Computed values

Q: What does PBE give for a (110) slab of zinc-blende CdS (thickness t = 16.8 Å)?
A: The surface energy is 0.35 J/m².

Q: What does PBEsol give for a two-dimensional (2D) nanosheet of InGa5Se3S3?
A: The energy of mixing from In2SeS and Ga2SeS as such sheets is 6.982 meV/atom.

Task: estimate the LDA result for the (010) surface of AgInS2 in Pna21 (16.3 Å film) (remark: doubtful: it includes the strain energy of another functional's geometry).
Answer: surface energy 0.47 J/m²

Task: estimate the PBEsol result for K2Sn2CTe in P3m1, trigonal.
Answer: lattice constant a 3.811 Å, lattice constant c 13.07 Å, density 4.598 g/cm³, mean distance to the nearest neighbour 2.808 Å and shortest distance between two atoms 2.307 Å

Task: estimate the r2SCAN result for a (010) slab of YbBiSb in Amm2, orthorhombic (thickness t = 9.1 Å).
Answer: work function 3.73 eV

Q: What does PBE give for a (010) slab of ordered PtS0.5SeTe0.5 in Cm, monoclinic (thickness t = 3.8 Å)?
A: The surface energy is 0.42 J/m².

Q: What does PET-OMat-S (machine-learned potential) give for a (110) slab of Mo2Cr in I4/mmm, tetragonal (thickness t = 4.3 Å)?
A: The surface energy is 2.64 J/m².

Q: What does PBEsol give for a (100) slab of ThFe2CSi in Cmcm, orthorhombic (thickness t = 5.8 Å)?
A: The work function is 4.09 eV.

Task: estimate the r2SCAN result for Li4RhH4 in I4/m.
Answer: density of states within about 0.2 eV of the Fermi level 0.125 states/eV per atom

Q: What does PBE+D3(BJ) give for the neutral v_Sn defect (next to 3 S and 3 Se) in SnSSe in P3m1, trigonal (supercell of 36 atoms) (remark: doubtful: the moment doesn't fit the electron count, so bands are partly filled on this k-mesh)?
A: The net spin moment of the cell is 0.685 μB and the largest spin moment on one atom is 0.117 μB.

Task: estimate the PBE result for CaGa2Sb2 in R-3m, rhombohedral.
Answer: density of states within about 0.4 eV of the Fermi level 0.088 states/eV per atom

Q: What does PBEsol give for a (100) slab of ordered Zr0.5Ti0.5GeSi in C2, monoclinic (thickness t = 8.7 Å)?
A: The surface energy is 1.66 J/m².

Task: estimate the PBE result for a (001) surface slab of CdIn2 (parent-cubic {111} orientation, thickness of about 8 Å, with replacement of the outermost indium by tin).
Answer: work function 4.05 eV

Q: What does SevenNet-l3i5 (machine-learned potential) give for Ba3Sr3GaBiO2 in P-4m2, tetragonal?
A: The elastic Debye temperature is 170.9 K.

Task: estimate the MACE-MPA-0 (machine-learned potential) result for YScO3 in R3c, rhombohedral.
Answer: volume 13.2 Å³ per atom

Q: What does PBEsol give for a (100) slab of Ga6P3Sb2As in C2, monoclinic (thickness t = 18.4 Å) (remark: doubtful: it includes the strain energy of another functional's geometry)?
A: The surface energy is 0.62 J/m².

Q: What does PET-OMAD-S (machine-learned potential) give for the (010) surface of FeB-type TiSi in Pnma (7.2 Å film)?
A: The surface energy is 2.15 J/m².

Q: What does r2SCAN give for CaCuP in P63/mmc, hexagonal (remark: doubtful)?
A: The density of states within about 0.2 eV of the Fermi level is 0.049 states/eV per atom.

Task: estimate the PBE result for ordered AlP0.25Sb0.75 in Cm, monoclinic.
Answer: volume 27.6 Å³ per atom

Task: estimate the PBE+D3(BJ) result for a two-dimensional (2D) nanosheet of beta-V2O5 in P21/m, monoclinic (2-layer stack).
Answer: cleavage energy 0.35 J/m²

Q: What does HSE06 give for a (001) slab of KSbO2 in C2/c, monoclinic (thickness t = 9.2 Å)?
A: The ionization energy is 5.15 eV.

Task: estimate the RPBE result for the neutral v_Te defect in AgAlTe2 in R-3m, rhombohedral (supercell of 28 atoms).
Answer: density of states within about 0.4 eV of the Fermi level 0.203 states/eV per atom

Q: What does r2SCAN give for a (11-20) slab of ordered Ga0.5Al0.5As in P3m1, trigonal (thickness t = 16.0 Å)?
A: The mean distance to the nearest neighbour is 2.435 Å, the distance between the film's outermost nuclei is 14.41 Å and the shortest distance between two atoms is 2.394 Å.

Task: estimate the PBE+D3(BJ) result for ordered W0.5Mo0.5S2 in P-6m2, hexagonal.
Answer: density 6.512 g/cm³, mean distance to the nearest neighbour 2.403 Å, lattice constant a 3.151 Å, lattice constant c 12.10 Å and mean distance from S to its 3 nearest neighbours 2.403 Å